DFT results

DFT-r2SCAN run on amorphous indium-gallium oxide (2:1 In:Ga), O atom (neighbours Ga at 1.81 Å (which has 4 O), In at 2.13 Å (5 O), In at 2.15 Å (7 O); 2.25 Å from the defect) at an O vacancy (charge +2; the missing O was bonded to 2 In and 2 Ga; nearest metals Ga at 2.2 Å, In at 2.6 Å, In at 2.7 Å, Ga at 2.7 Å and Ga at 3.4 Å) (remark: such values missed their lab check; a learned potential made the glass) finished: ¹⁷O quadrupole coupling constant (C_Q) = 5.49 MHz, asymmetry parameter η of the electric field gradient tensor = 0.37
scalar-relativistic MP2 run on isolated Na⁰–Bi⁰ atom pair, lowest-lying state found, unrestricted orbitals (remark: unlike r2SCAN's) finished: 2M_S at R = 1.6 Å = 0.00
harmonic transition-state theory on r2SCAN+rVV10//rev-vdW-DF2 run on decomposition of chemisorbed or physisorbed Al(CH3)F2 to surface-bound Al(CH3)F and F on Al/Ir-terminated IrAl(110) (remark: the same calculation in rev-vdW-DF2 missed its lab check on barriers) finished: log10 k_fwd (s⁻¹) at 200 °C = 5.0, log10 k_fwd (s⁻¹) at 300 °C = 6.5, log10 k_fwd (s⁻¹) at 400 °C = 7.6, log10 of the reverse rate constant in s⁻¹ at 300 °C, per site at unit coverages = 12.3, log₁₀ of the surface reaction probability per collision from the gas phase at 300 °C = 0.0
ωB97M-V//ωB97X-D3(BJ) run on dissociative electron attachment to gas-phase CF3CHFCHF2 forming CF3⁻ and CHF2CHF, parent molecule: 1,1,1,2,3,3-hexafluoropropane (remark: not checked against measurements) finished: 0 K thermochemical threshold energy = 2.23 eV
RPBE run on B2 NiAl (space group Pm-3m), Ru at the Ni position (Ru_Ni) (remark: not checked against measurements) finished: diagonal component of the isotropic elastic dipole tensor, P_11 = P_22 = P_33 (positive for lattice expansion) = 3.2 eV
scalar-relativistic ωB97M-V run on isolated Ca⁰–Hg⁰ atom pair, collision: head-on, energy: CM frame, electronic state: lowest found (remark: not checked against measurements) finished: r_min at 1000 eV = 0.638 Å, r_min at 3000 eV = 0.4499 Å
LAK on r2SCAN geometries run on P-4m2 Si3Ge with 7.5×10²⁰ As atoms/cm³ occupying 2.08% of the Si positions, ordered alloy, periodic array of neutral dopants, site beside 2 Si and 2 Ge, at the undoped r2SCAN lattice, site symmetry mm2, no spin-orbit coupling (remark: the same calculation in HSE06 missed its lab check; another form is close in energy, and other methods may prefer it) finished: calculated shift in band-gap energy when the undoped host is given as many electrons, balanced by a uniform positive background charge = 0.003 eV
scalar-relativistic r2SCAN run on isolated Be⁰–Ge⁰ atom pair, energies in the center-of-mass system, classical scattering by the repulsive branch of the lowest state identified (remark: not checked against measurements) finished: momentum transfer cross-section σ_mt at a collision energy of 100 eV = 1.92 Å², momentum transfer cross-section σ_mt at a collision energy of 300 eV = 1.00 Å², momentum transfer cross-section σ_mt at a collision energy of 1000 eV = 0.423 Å², momentum transfer cross-section σ_mt at a collision energy of 3000 eV = 0.164 Å²
ωB97M-V//r2SCAN+rVV10 run on fluorinated β-Ga2O3(010) with 11.6 F/nm², reaction Ga* + CO(g) → Ga(CO)* at a top Ga atom (originally bonded to 3 F and 2 O), in-plane supercell area: 1.37 nm2 (remark: not checked against measurements; the surface is metastable, as it has a lower form) finished: reaction energy of the ligand's uptake = -0.71 eV
r2SCAN+rVV10 run on Mn_3 cluster on bare TaN(100) with a distorted cubic structure of the substrate, unreacted adsorbed state (remark: this method missed its lab check; a much lower form may have been missed; rests on an intact structure that is metastable against reacting with the surface; the slab's magnetism may be an artefact; a soft, vacancy-free slab, unlike the real crystal) finished: energy of the heaped or upright form less the flat-lying form = 3.14 eV
PBEsol ΔSCF on r2SCAN+rVV10 geometries run on p(2×2)-O/Ir(111) (0.25 ML, fcc hollow), C atom (in C6H15O3Si; bonded to 2 H, O and C; C-O 1.42 Å, C-C 1.51 Å; one of 2 alike) of reacted Si(OEt)4 (split into C6H15O3Si (on Ir and O) and C2H5O (on Ir)), coverage 0.98 × 10¹⁴ cm⁻² (remark: its lab check passed, but had no case like this; other products may be lower) finished: C 1s binding energy (referenced to the Fermi level, calibrated to one measured line) = 285.59 eV
optB88-vdW//r2SCAN+rVV10 run on β-Si3N4(0001) with mixed OH/NH termination (6.0 and 6.0 groups per nm², respectively), reaction O-H* + Hf(OiPr)4 → O-Hf(OiPr)3* + iPrOH (Hf(OiPr)4 = tetraisopropoxohafnium), 1.50 nm² periodic slab model (remark: r2SCAN+rVV10 missed its lab check on barriers; the slab has a lower form) finished: transition-state energy relative to the adsorbed state = 0.39 eV, TS energy relative to separated reactants = -1.47 eV
B2GP-PLYP-D3(BJ)//ωB97X-D3(BJ) run on gas-phase dissociative ionization e⁻ + TaF5(py) → TaF5 + pyridine⁺ + 2 e⁻, py: pyridine (remark: not checked against measurements) finished: 0 K thermochemical threshold energy = 10.68 eV
LAK + Landauer transport run on bcc Mo(110) / Nb-terminated A15 Nb3Al(001) junction, bottom layer first, 12 lower to 3 upper surface cells, strain at most 2.6%, close-packed rows parallel (remark: the same calculation in r2SCAN missed its lab check on sharp joins of pure metals; an idealized interface) finished: specific resistance = 1.75 fΩ m², 1 − T̄ for electrons incident from the lower Mo (T̄ = mean transmission probability) = 69.1 %, mean R for electrons entering the interface from the upper Nb3Al = 55.8 %, Landauer conductance divided by cross-sectional area = 0.3566 ×10¹⁵ S/m²
r2SCAN on r2SCAN+rVV10 geometries run on hydrogenated amorphous silicon carbonitride (SiCN:H) with 39% H (modelled as Si36N22C28H54), one CO molecule, at one cell's lowest site, centred 2.79 Å from the nearest atom of the undisturbed glass, closest contact C to H 2.69 Å (remark: not checked against measurements; the glass is a bond-switching model; for the intact gas, which may also react with the glass) finished: solution energy (relative to the free gas, negative if bound) = -0.08 eV
DFT-r2SCAN run on wurtzite BeO (space group P6_3mc), vacancy–H defect pair (V_Be–H_i), most favourable atomic arrangement for each defect charge (remark: not checked against measurements) finished: minimum principal component of the elastic dipole tensor, charge state -1, Fermi level at the valence band maximum (positive for expansion) = 0.2 eV, elastic dipole tensor, middle principal component, q = -1, E_F at VBM, positive if the defect expands the lattice = 4.5 eV, maximum eigenvalue of the elastic dipole tensor P_ij for q = -1 and E_F = E_VBM (positive = expansive) = 6.9 eV
DFT-r2SCAN run on amorphous indium-gallium oxide (1:1 In:Ga), H atom (of a hydroxyl; nearest O at 0.981 and 1.78 Å; its O has In at 2.07 Å (which has 4 O), In at 2.18 Å (5 O)) at interstitial H (charge +1; as a hydroxyl; nearest metals In at 2.6 Å, In at 2.7 Å, Ga at 2.8 Å, In at 2.8 Å and Ga at 2.9 Å) (remark: such values missed their lab check, which had only other elements; a learned potential made the glass) finished: ²H NMR quadrupolar coupling parameter C_Q = 0.240 MHz, asymmetry parameter η of the electric field gradient tensor = 0.07
r2SCAN+rVV10 run on oxygen-deficient Gd-doped rutile TiO2 (2 Ti-site Gd and 1 O vacancy in 8 f.u.), lowest-energy configuration found, zero stress, space group C2 (remark: not checked against measurements) finished: average length of the bonds to titanium = 1.902 Å, length of the shortest bond to any titanium atom = 1.763 Å, effective coordination number of Ti = 4.8, maximum Ti displacement from the ideal position = 0.46 Å, average length of the bonds to gadolinium = 2.266 Å, length of the shortest bond to any gadolinium atom = 2.205 Å
r2SCAN + Boltzmann transport with a constant relaxation time run on PdAl (space group P213), r2SCAN structure (remark: this method missed its lab check on Hall coefficients for a constant mean free path) finished: ordinary R_H at 295 K (low-field limit, negative if electron-like) = 2.36 ×10⁻¹⁰ m³/C
ωB97M-V/C-PCM//B3LYP-D4 run on Si-H cleavage by H2O(l) in Si(SiH3)2F-H (cluster model for Si), extra explicit H2O: 3, medium: pure water, mechanism: associative (remark: this method missed its lab check; in ωB97M-V/SMD it lies below a neighboring minimum, so is no barrier from that side) finished: free energy of activation from the separated reactants to the first transition state at 25 °C (Si–O bond formation with 2 hydrogen transfers) = 73.5 kJ mol⁻¹
DFT-r2SCAN run on S_Si substitutional defect at the coincidence-site interface of tetragonal-phase WSi2(110) and Ti-terminated TiN(111), one solute per 0.71 nm² of interface, lattice-matched at 4:9 surface cells with a 0.2° twist, mismatch strain of 1.2% and 0.4% taken up by TiN (remark: this method missed its lab check; an idealized interface, with no sites tried inside the TiN; the conductor would break within itself first) finished: Rice-Wang change in cleavage work per impurity atom (negative when embrittling), impurity left on the TiN side of the cleaved interface = -3.04 eV, change in ideal work of separation per unit area on solute segregation, solute remaining on the TiN surface = -0.69 J/m²
detailed balance with unit sticking on optB88-vdW//rev-vdW-DF2 run on cyclo[C(CH2)CHCHCHCH]/δ-Ni2Si(100), Ni-terminated (axes b < a < c) (remark: the same calculation in rev-vdW-DF2 missed its lab check on binding energies) finished: log10 k_des(200 °C) in s⁻¹ = -9.1, log10 k_des(300 °C) in s⁻¹ = -4.4, log10 k_des(400 °C) in s⁻¹ = -1.1
harmonic transition-state theory on RPBE//rev-vdW-DF2 run on reaction MoCp2Cl2* → MoCpCl2* + (Cp)* on Mo(110) (remark: the path may rise further; it probably has a faster way to split; only an estimate, as no saddle converged; further bonds break past the saddle) finished: log10 k_fwd (s⁻¹) at 200 °C = 11.7, log10 k_fwd (s⁻¹) at 300 °C = 11.9, log10 k_fwd (s⁻¹) at 400 °C = 12.0, log10 of the reverse rate constant in s⁻¹ at 300 °C, per site at unit coverages = -12.1, log₁₀ of the surface reaction probability per collision from the gas phase at 300 °C = 0.0
DFT-r2SCAN run on Al3Sc (space group Pm-3m), free-standing 0.61 nm thick (100) film, 3 atomic layers, Al-terminated on both sides, ordered H adlayer of 6 atoms/nm² on the top surface, T = 300 K, transport along [010] (remark: not checked against measurements) finished: conductance per unit width in the ballistic limit = 5.21 G₀/nm, area-normalized ballistic conductance = 0.658 ×10¹⁵ S/m², ballistic conductance per unit area relative to bulk = 1.13, σ/σ_bulk (same constant τ) = 0.817, ballistic conductance ratio G/G_clean (same crystallographic direction) = 0.966